First-principles data

Compound, System, Functional, Kinetic energy of the Mo along the normal (at 129.74 fs) [eV], Kinetic energy of the Mo along the normal (at 163.71 fs) [eV], Kinetic energy of the Mo along the normal (at 206.18 fs) [eV], Kinetic energy of the Mo along the normal (at 261.39 fs) [eV], Kinetic energy of the Mo along the normal (at 329.33 fs) [eV]
"initially bare Mo(110), then modified (added S: 4.8 per nm²)", "recoil ejection of Mo from the surface, kick along the outward normal to the Mo atom, which has 10 Mo-Mo and 1 Mo-S bonds to the surface and lies 1.83 Å below the highest atom, 0.84 nm² cell at 0 K, one trajectory after a recoil of 7.765 eV", r²SCAN molecular dynamics, 1.42, 0.89, 0.53, 0.32, 0.22